{"formula": "Co4HfZrGe4", "sg": "Cmmm", "xc": "AM05", "remark": "doubtful: it includes the strain energy of another functional's geometry", "ΔE_mix vs. I4/mmm Co2ZrGe2 and I4/mmm Co2HfGe2 [meV per atom]": -0.181}